Computed values

Li3CuMo2O8 (R3) was studied in r2SCAN+U, where its bulk modulus equals 51 GPa. Bi12RuO20 (R3) was studied in r2SCAN meta-GGA, where its bulk modulus equals 45 GPa. Within r2SCAN+rVV10, LiSr2AsSe (P63/mmc) is found to have a bulk modulus of 45 GPa. PaCo3 (P63/mmc) was studied in r2SCAN meta-GGA, where its bulk modulus equals 162 GPa. Within r2SCAN meta-GGA, Hf2TiW3 (P63/mmc) is found to have a bulk modulus of 197 GPa. Zr4Fe7Si (P-3m1) was studied in r2SCAN meta-GGA, where its bulk modulus equals 142 GPa. SrCd2As2 (P-3m1) was studied in r2SCAN meta-GGA, where its bulk modulus equals 53 GPa. Within r2SCAN meta-GGA, Rh4IrCd2SiB2 (P4/mbm) is found to have a bulk modulus of 230 GPa. KZnAs (P63/mmc) was studied in r2SCAN+rVV10, where its bulk modulus equals 38 GPa. NaAg3O4 (Pm-3n) was studied in r2SCAN meta-GGA, where its bulk modulus equals 137 GPa. Within r2SCAN+rVV10, CaY2Th2Se8 (R-3m) is found to have a bulk modulus of 30 GPa. Within r2SCAN+rVV10, Ge3Se2S (P3m1) is found to have a bulk modulus of 40 GPa. CsTa2WTeSe3S2 (Amm2) was studied in r2SCAN meta-GGA, where its bulk modulus equals 35 GPa. Within r2SCAN+rVV10, AgCuMgSiTe3Se (Pc) is found to have a bulk modulus of 52 GPa. Within r2SCAN meta-GGA, Zn8FeGa3O9N3 (P1) is found to have a bulk modulus of 156 GPa. Within r2SCAN meta-GGA, OsZnSi (Fdd2) is found to have a bulk modulus of 228 GPa.